r²SCAN run on B1 Ca1 Mg2 N3 in P6_3/mmc, no. 194, -0.5% (0001) biaxial strain finished: lattice constant a = 3.822 Å, lattice constant c = 15.72 Å, density = 2.363 g/cm³, mean distance to the nearest neighbour = 1.759 Å, shortest distance from Mg to its first shell of neighbours = 2.024 Å, longest distance from Mg to its first shell of neighbours = 2.277 Å
r²SCAN run on Ge1 Si5 in Imm2, no. 44, uniaxially strained by -1.5% along [010] finished: lattice constant a = 3.875 Å, lattice constant b = 11.44 Å, lattice constant c = 5.499 Å, density = 2.904 g/cm³, mean distance to the nearest neighbour = 2.349 Å, shortest distance from Ge to its first shell of neighbours = 2.390 Å
r²SCAN run on Ga2 Ta1 Ti4 V1 in I4/mmm, no. 139 finished: lattice constant a = 5.980 Å, lattice constant c = 7.165 Å, density = 7.295 g/cm³, mean distance to the nearest neighbour = 2.771 Å, shortest distance from Ga to its first shell of neighbours = 2.771 Å, longest distance from Ga to its first shell of neighbours = 2.990 Å
r2SCAN+rVV10 run on alpha-PbO in P4/nmm, +1.5% biaxial strain in the (110) plane finished: lattice constant a = 4.003 Å, lattice constant c = 5.086 Å, density = 9.097 g/cm³, mean distance to the nearest neighbour = 2.322 Å, shortest distance from O to its first shell of neighbours = 2.322 Å, longest distance from O to its first shell of neighbours = 2.322 Å; vs measured: unstrained PbO (red, P4/nmm): density 9.36 g/cm³ (298 K); unstrained PbO (tetragonal, P4/nmm): a = 3.976, c = 5.023 Å
r²SCAN run on α-GaN finished: lattice constant a = 3.189 Å, lattice constant c = 5.194 Å, density = 6.080 g/cm³, mean distance to the nearest neighbour = 1.949 Å, shortest distance from N to its first shell of neighbours = 1.949 Å, longest distance from N to its first shell of neighbours = 1.956 Å; vs measured: a = 3.19, c = 5.189 Å (wurtzite, 298 K), density 6.15 g/cm³ (wurtzite, 300 K)
r²SCAN run on alpha-quartz SiO2, -1% (0001) biaxial strain finished: lattice constant a = 4.870 Å, lattice constant c = 5.430 Å, density = 2.683 g/cm³, mean distance to the nearest neighbour = 1.611 Å, shortest distance from O to its first shell of neighbours = 1.611 Å, longest distance from O to its first shell of neighbours = 1.616 Å; vs measured: unstrained SiO2 (α-quartz, P3121): a = 4.9, c = 5.397 Å (single crystal); unstrained SiO2 (β-quartz (low-temperature, trigonal), P3121): density 2.65 g/cm³ (298 K)
HSE06 run on CdInAsS in R3m, -0.75% uniaxial strain along [0001] finished: lattice constant a = 4.261 Å, lattice constant c = 20.59 Å, density = 5.141 g/cm³, mean distance to the nearest neighbour = 2.567 Å, shortest distance from As to its first shell of neighbours = 2.601 Å, longest distance from As to its first shell of neighbours = 2.623 Å
GGA-PBEsol run on Al1 Co1 Hf1 Ru1 in F-43m, no. 216 finished: lattice constant a = 6.087 Å, density = 10.76 g/cm³, mean distance to the nearest neighbour = 2.636 Å
GGA-PBEsol run on GdSiO in C2/m, +2% uniaxial strain along [11-20] finished: lattice constant a = 6.660 Å, lattice constant b = 3.797 Å, lattice constant c = 8.599 Å, density = 6.366 g/cm³, mean distance to the nearest neighbour = 2.308 Å, shortest distance from Si to its first shell of neighbours = 2.396 Å
r²SCAN run on ordered Ba0.25Ca0.75Se in P4/mmm, no. 123, pressurized to 4 GPa finished: lattice constant a = 4.265 Å, lattice constant c = 11.94 Å, density = 4.386 g/cm³, mean distance to the nearest neighbour = 2.904 Å, shortest distance from Ba to its first shell of neighbours = 3.016 Å, longest distance from Ba to its first shell of neighbours = 3.128 Å
r²SCAN run on S1 Sr3 Te2 in C2/m, no. 12 finished: lattice constant a = 7.921 Å, lattice constant b = 4.575 Å, lattice constant c = 11.28 Å, density = 4.469 g/cm³, mean distance to the nearest neighbour = 3.211 Å, mean distance from S to its 6 nearest neighbours = 3.115 Å
HSE06 run on Cs1 F6 Ge1 Li1 in P312, no. 149, +1.5% (0001) biaxial strain finished: lattice constant a = 5.308 Å, lattice constant c = 6.452 Å, density = 3.444 g/cm³, mean distance to the nearest neighbour = 1.972 Å, shortest distance from F to its first shell of neighbours = 1.808 Å, longest distance from F to its first shell of neighbours = 1.808 Å